Calculations on an O atom (bonded to 2 Ga and 1 Zn; 3.32 Å from the defect) at an O vacancy (charge +2; the missing O was bonded to 2 Ga and 2 Zn; nearest metals Zn at 2.1 Å, Ga at 2.5 Å, Zn at 2.5 Å, Ga at 3.3 Å and Ga at 3.3 Å) in In-Ga-Zn oxide (amorphous, 1:3:6 metal atomic ratio) with LAK on r2SCAN geometries (remark: such values missed their lab check; a learned potential made the glass; includes a lasting rearrangement of the glass) yield a ¹⁷O quadrupolar coupling constant C_Q of 4.32 MHz.
With r²SCAN, we obtain for a vacant O site near the interface between SiO₂ and relaxed Si₀.₇₅Ge₀.₂₅(001) (at a depth of 3.1 Å in amorphous SiO₂ from interface 1, 2-fold coordinated by Si) (remark: one site in one model; shallow levels aren't counted) a stable charge state q for E_F anywhere in the Si₀.₇₅Ge₀.₂₅ band gap of 0.00 e.
With r²SCAN, we obtain for C on As's site next to interstitial H in zinc-blende AlAs [F-43m] (charge -2, C2v symmetry, local vibrational mode: the 13th highest of 14, mostly of atoms other than the defect's H and C, in a phonon gap) a fractional contribution to the mode's kinetic energy from the smaller contributor of 2 aluminum atoms 1.79 Å from the defect's hydrogen of 0.03.
With LAK on r2SCAN geometries, we obtain for an O atom (bonded to 3 Ga at 1.82 to 2.02 Å) in amorphous Ga2O3 (defect-free, quenched sample 8) (remark: such values missed their lab check; a learned potential made the glass; the sign means little, as η is near 1) a ¹⁷O quadrupolar coupling constant C_Q of -4.58 MHz.